First-principles data

According to PBEsol ΔSCF on r2SCAN geometries, the Sc–vacancy complex (Sc_Al–V_N) in AlN (charge +3, atom: N with 3 Al at 1.88 to 1.89 Å and 1 Sc at 2.00 Å, 2.0 Å from the defect) (remark: such values missed their lab check) has a core-level N 1s binding-energy shift (relative to the perfect crystal) of 1.04 eV. At the r2SCAN ΔSCF on r2SCAN+rVV10 geometries level, an N atom (in C4H12HfN2; bonded to 2 C and Hf, and to Ti of the surface) of the adsorbed product of the step Hf(NMe2)3* → Hf(NMe2)2* + NMe2* (earlier: Hf(NMe2)4 dissociates at its bond to NMe2) on bare (100) face of TiN (adsorbed at an areal density of 0.86/nm²) (remark: not checked against measurements; the program warned about the relaxation's electronic state; the product may have lower forms) shows a core-level N 1s binding-energy shift (relative to N bonded to 2 C and Hf in gaseous Hf(NMe2)4, after adding the adsorbate-free surface's work function) of -1.31 eV, an initial-state part of the N 1s shift (relative to N bonded to 2 C and Hf in gaseous Hf(NMe2)4, after adding the adsorbate-free surface's work function) of 0.66 eV and a final-state (screening) part of the N 1s shift (relative to N bonded to 2 C and Hf in gaseous Hf(NMe2)4, after adding the adsorbate-free surface's work function) of -1.97 eV. According to r2SCAN ΔSCF on r2SCAN+rVV10 geometries, an N atom (in C9H17HfN2O3; bonded to 2 C and Hf; accepting an H bond from O; one of 2 alike) of the adsorbed product of the step O-Hf(C5H5)(NMe2)2* + O3 → O-Hf(NMe2)2(C5H5O3)* (earlier: HfCp(NMe2)3 binds at O-H and loses NMe2 as HNMe2) on α-cristobalite SiO2(101) with 4.9 single silanols per nm² (coverage 0.61 per nm²) (remark: not checked against measurements; the product may have lower forms) has a core-level N 1s binding-energy shift (relative to N bonded to 2 C and Hf in gaseous HfCp(NMe2)3, a mean over 3 such atoms) of 0.61 eV, an initial-state part of the N 1s shift (relative to N bonded to 2 C and Hf in gaseous HfCp(NMe2)3, a mean over 3 such atoms) of 1.11 eV and a final-state (screening) part of the N 1s shift (relative to N bonded to 2 C and Hf in gaseous HfCp(NMe2)3, a mean over 3 such atoms) of -0.50 eV. According to HSE06 ΔSCF on r2SCAN+rVV10 geometries, an N atom (in C7H12HfNO; bonded to 2 C and Hf, and to Hf of the surface) of the adsorbed product of the step O-Hf(C5H5)(NMe2)2* + H2O → O-Hf(C5H5)(NMe2)(OH)* + HNMe2 (earlier: HfCp(NMe2)3 binds at O-H and loses NMe2 as HNMe2) on hydroxylated monoclinic HfO2(-111), with 2.3 terminal OH and 2.3 bridging OH per nm² (coverage 0.76 per nm²) (remark: not checked against measurements; the product may have lower forms) has a core-level N 1s binding-energy shift (relative to N bonded to 2 C and Hf in gaseous HfCp(NMe2)3, a mean over 3 such atoms) of 0.33 eV. At the PBEsol ΔSCF on r2SCAN+rVV10 geometries level, an N atom (in C6H17HfN2O; bonded to 2 C and Hf; one of 2 alike) of the adsorbed product of the step O-Hf(NEtMe)3* + H2O → O-Hf(NEtMe)2(OH)* + HNEtMe (earlier: Hf(NEtMe)4 binds at O-H and loses NEtMe as HNEtMe) on amorphous Ta2O5 with 4.7 OH per nm² (coverage 0.79 per nm²) (remark: not checked against measurements; one small patch, and a learned potential made the glass; the surface is metastable, as it has a lower form; the product may have lower forms) shows a core-level N 1s binding-energy shift (relative to N bonded to 2 C and Hf in gaseous Hf(NEtMe)4) of -0.69 eV. According to r2SCAN ΔSCF, an N atom (bonded to 6 Ti at 2.10 to 2.17 Å; 3.0 Å from the defect's centre; 2.1 Å into the electrode from the electrode's outer plane) at O on N's site (4.3 Å into the electrode from the electrode's outer plane) in a stack of amorphous Al2O3 between TiN(001) electrodes with 5.2 more O per nm² (remark: atoms' shifts narrowly missed their lab check; one small model of the interface; the stack has a lower, rebuilt form) has a core-level N 1s binding-energy shift (relative to the same atom without the defect) of 0.12 eV. According to HSE06 ΔSCF on r2SCAN geometries, the Al–Al complex (Al_Ga–Al_Ga) in GaN (charge 0, atom: N with 2 Al at 1.90 to 1.91 Å and 2 Ga at 1.96 Å, 1.9 Å from the defect) (remark: such values missed their lab check) has a core-level N 1s binding-energy shift (relative to the perfect crystal) of -0.14 eV. According to PBEsol ΔSCF on r2SCAN+rVV10 geometries, an N atom (in C8H24N4Ta; bonded to 2 C and Ta, and to Mo of the surface; one of 3 alike) of the adsorbed product of the step Ta(NMe2)5 → Ta(NMe2)4* + NMe2* on adsorbate-free Mo (110) facet (adsorbed at an areal density of 0.89/nm²) (remark: not checked against measurements; the product may have lower forms) has a core-level N 1s binding-energy shift (relative to N bonded to 2 C and Ta in gaseous Ta(NMe2)5, a mean over 5 such atoms, after adding the adsorbate-free surface's work function) of 1.01 eV. According to HSE06 ΔSCF on r2SCAN+rVV10 geometries, an N atom (in C8H26HfN4; bonded to H, 2 C and Hf) of reacted Hf(NMe2)4 (turned into C8H26HfN4 (with H2 from the slab, on O)) on hydroxylated m-ZrO2(001) at a bridging OH coverage of 7.5 nm⁻² (adsorbed at an areal density of 0.93/nm²) (remark: not checked against measurements; other products may be lower) has a core-level N 1s binding-energy shift (relative to N bonded to 2 C and Hf in gaseous Hf(NMe2)4) of 2.39 eV. At the r2SCAN ΔSCF on r2SCAN+rVV10 geometries level, an N atom (in C8H24N4Ta; bonded to 2 C and Ta; one of 3 alike) of reacted Ta(NMe2)5 (split into C6H18N3Ta (on Si) and 2 × C2H6N (on Si)) on p(2×2) asymmetric-dimer reconstruction of clean Si(100) (adsorbed at an areal density of 0.85/nm²) (remark: not checked against measurements; other products may be lower) shows a core-level N 1s binding-energy shift (relative to N bonded to 2 C and Ta in gaseous Ta(NMe2)5, a mean over 5 such atoms) of 1.46 eV, an initial-state part of the N 1s shift (relative to N bonded to 2 C and Ta in gaseous Ta(NMe2)5, a mean over 5 such atoms) of 2.94 eV and a final-state (screening) part of the N 1s shift (relative to N bonded to 2 C and Ta in gaseous Ta(NMe2)5, a mean over 5 such atoms) of -1.48 eV.